Simulation summary

[r2SCAN+U+rVV10] rhombohedral chromium triiodide: opposite-spin valence band edge below the VBM = 0.17 eV, absolute difference between majority- and minority-spin CBM energies = 1.65 eV
[r2SCAN+U+rVV10] Ge2VI6 in C2/m, #12: opposite-spin valence band edge below the VBM = 0.44 eV, absolute difference between majority- and minority-spin CBM energies = 0.02 eV
[r2SCAN+U] CaTaWO6 in P4_2nm, #102: opposite-spin valence band edge below the VBM = 1.33 eV, absolute difference between majority- and minority-spin CBM energies = 0.37 eV
[DFT (r2SCAN)] Ba2Gd(CO3)2F3 in Pbcn, #60: opposite-spin valence band edge below the VBM = 0.07 eV, absolute difference between majority- and minority-spin CBM energies = 1.19 eV
[r2SCAN+U] Tl2CaFe3F12 in C2/m, #12: opposite-spin valence band edge below the VBM = 1.75 eV, absolute difference between majority- and minority-spin CBM energies = 0.01 eV
[r2SCAN+rVV10] C20H28N8Na2NiO6 in P-1, #2: opposite-spin valence band edge below the VBM = 0.21 eV, absolute difference between majority- and minority-spin CBM energies = 0.02 eV
[r2SCAN+U] Ba3U2PuO9 in C2/m: opposite-spin valence band edge below the VBM = 3.31 eV, absolute difference between majority- and minority-spin CBM energies = 0.91 eV
[r2SCAN+U] γ-manganese dioxide in C2/m, #12: opposite-spin valence band edge below the VBM = 0.32 eV, absolute difference between majority- and minority-spin CBM energies = 0.31 eV
[DFT (r2SCAN)] AgSeO4 in C2/c, #15: opposite-spin valence band edge below the VBM = 0.93 eV, absolute difference between majority- and minority-spin CBM energies = 2.08 eV
[r2SCAN+rVV10] C12H10Cl2CuN2O5 in P-1, #2: opposite-spin valence band edge below the VBM = 0.22 eV, absolute difference between majority- and minority-spin CBM energies = 0.32 eV
[r2SCAN+U] SrLaCrSnO6 in Pc, #7: opposite-spin valence band edge below the VBM = 1.16 eV, absolute difference between majority- and minority-spin CBM energies = 0.75 eV
[r2SCAN+U] CoMn3O8 in P6_3mc, #186: opposite-spin valence band edge below the VBM = 0.59 eV, absolute difference between majority- and minority-spin CBM energies = 0.45 eV
[r2SCAN+U] Ac3CoO6 in Cmc2_1, #36: opposite-spin valence band edge below the VBM = 0.31 eV, absolute difference between majority- and minority-spin CBM energies = 1.65 eV
[r2SCAN+U] Ba2CaCuGa2F14 in C2/c, #15: opposite-spin valence band edge below the VBM = 0.48 eV, absolute difference between majority- and minority-spin CBM energies = 2.69 eV
[r2SCAN+U] MnHfV2O6 in P1: opposite-spin valence band edge below the VBM = 0.77 eV, absolute difference between majority- and minority-spin CBM energies = 1.08 eV
[r2SCAN+U] AgCu(SO4)2 in R-3, #148: opposite-spin valence band edge below the VBM = 0.09 eV, absolute difference between majority- and minority-spin CBM energies = 3.69 eV
[r2SCAN+rVV10] C14H32Gd2O28 in P-1, #2: opposite-spin valence band edge below the VBM = 0.01 eV, absolute difference between majority- and minority-spin CBM energies = 0.04 eV
[r2SCAN+rVV10] MnTi2S6 in P-3m1: opposite-spin valence band edge below the VBM = 0.01 eV, absolute difference between majority- and minority-spin CBM energies = 0.00 eV
[r2SCAN+rVV10] Na4CeAc3S8 in R-3m: opposite-spin valence band edge below the VBM = 1.87 eV, absolute difference between majority- and minority-spin CBM energies = 0.09 eV
[DFT (r2SCAN)] MgReF6 in R-3, #148: opposite-spin valence band edge below the VBM = 3.87 eV, absolute difference between majority- and minority-spin CBM energies = 1.62 eV
[r2SCAN+U] Li4PbCu3F12 in Im-3, #204: opposite-spin valence band edge below the VBM = 0.18 eV, absolute difference between majority- and minority-spin CBM energies = 3.05 eV
[r2SCAN+U] MgTiV(PO4)3 in Cc, #9: opposite-spin valence band edge below the VBM = 1.86 eV, absolute difference between majority- and minority-spin CBM energies = 0.06 eV
[r2SCAN+U] BaAg2MnV2O8 in P-3, #147: opposite-spin valence band edge below the VBM = 0.69 eV, absolute difference between majority- and minority-spin CBM energies = 0.06 eV
[DFT (r2SCAN)] EuBi3V4O16 in P-4m2, #115: opposite-spin valence band edge below the VBM = 0.06 eV, absolute difference between majority- and minority-spin CBM energies = 2.79 eV
[r2SCAN+U+rVV10] K6FeBr8 in I4/mmm: opposite-spin valence band edge below the VBM = 0.39 eV, absolute difference between majority- and minority-spin CBM energies = 0.60 eV
[r2SCAN+U] RbAgPuCl6 in P-31c: opposite-spin valence band edge below the VBM = 0.09 eV, absolute difference between majority- and minority-spin CBM energies = 1.11 eV
[r2SCAN+U+rVV10] Rb2KVCl6 in C2/m, #12: opposite-spin valence band edge below the VBM = 0.92 eV, absolute difference between majority- and minority-spin CBM energies = 1.18 eV
[r2SCAN+U+rVV10] Rb2KWCl8 in P-1, #2: opposite-spin valence band edge below the VBM = 0.01 eV, absolute difference between majority- and minority-spin CBM energies = 0.60 eV
[r2SCAN+rVV10] K2CeNp2S6 in C2/m, #12: opposite-spin valence band edge below the VBM = 1.72 eV, absolute difference between majority- and minority-spin CBM energies = 0.77 eV
[r2SCAN+rVV10] BaEuI2Br2 in P2/c: opposite-spin valence band edge below the VBM = 2.17 eV, absolute difference between majority- and minority-spin CBM energies = 0.10 eV
[r2SCAN+U] CsBaUCl6 in P-31c, #163: opposite-spin valence band edge below the VBM = 3.39 eV, absolute difference between majority- and minority-spin CBM energies = 0.20 eV
[r2SCAN+U] NbW3(PO4)6 in P1: opposite-spin valence band edge below the VBM = 2.67 eV, absolute difference between majority- and minority-spin CBM energies = 0.42 eV